Simulation summary

Task: estimate the transition-state theory on r2SCAN+rVV10 result for the reaction O-H* + Ru(EtCp)(NC4H4) → O-Ru(EtCp)* + pyrrole (Ru(EtCp)(NC4H4) = (ethylcyclopentadienyl)(pyrrolyl)ruthenium) at a full inhibitor layer of (dimethylamino)trimethylsilane (bound by SiMe3(NMe2) + H* → SiC3H9* + C2H7N; 2.8 per nm²) on non-crystalline SiO2 with 4.1 surface OH groups per square nanometer (1.45 nm² cell, gas at 10 Pa) (remark: not checked against measurements; one patch of a glass that a learned potential made; the slab has a lower form; with estimated vibrations).
Answer: Arrhenius activation energy for reaction from the adsorbed state (250 °C) 0.64 eV, log10(ν / s⁻¹) of the reaction out of the adsorbed state at 250 °C 12.1, log10 of the surface reaction rate constant relative to the adsorbed state, k in s⁻¹, T = 250 °C 5.9 and log10 of the reactive uptake coefficient at 250 °C -11.1

Task: estimate the rev-vdW-DF2//r2SCAN+rVV10 result for an inhibitor layer of benzenethiol (bound by PhSH → C6H5S* + ½ H2) on Mo(110) (clean surface) (1.54 nm² cell) (remark: r2SCAN+rVV10 missed its lab check on layers' densities and losses).
Answer: coverage at saturation, defined by site exhaustion or by further molecules gaining over 2.0 eV less than the first 2.0 molecules per nm²

Task: estimate the transition-state theory on HSE06-D3(BJ)//r2SCAN+rVV10 result for the reaction O-H* + MoO2Cl2 → O-MoO2Cl* + HCl at a full inhibitor layer of butylphosphonic acid (bound by BuPO3H2 → PC4H10O3* + H*; 2.8 per nm²) on wurtzite CoO(0001) with 5.7 bridging OH per nm² (a model of cobalt's native oxide) (1.40 nm² cell, gas at 10 Pa) (remark: not checked against measurements; an unconfirmed saddle; its electronic state is in doubt; with estimated vibrations).
Answer: Arrhenius activation energy for reaction from the adsorbed state (400 °C) 1.55 eV, log10 of the surface reaction rate constant relative to the adsorbed state, k in s⁻¹, T = 400 °C 1.6 and log10 of the reactive uptake coefficient at 400 °C -7.7

Task: estimate the transition-state theory on rev-vdW-DF2//r2SCAN+rVV10 result for the reaction [C6H7N]* + HfCl4 → [C6H7N]·HfCl4 at a full inhibitor layer of aniline (bound by aniline → aniline*; 0.9 per nm²) on amorphous Al2O3 with 7.2 F per nm² (1.11 nm² cell, gas at 10 Pa) (remark: not checked against measurements; no saddle was found; one patch of a glass that a learned potential made; the products lie above the transition state; the slab has a lower form; with estimated vibrations).
Answer: log10(net TOF / s⁻¹) at 150 °C, without competing reactions -7.6, log10(net TOF / s⁻¹) at 250 °C, without competing reactions -5.1 and log10(net TOF / s⁻¹) at 350 °C, without competing reactions -3.4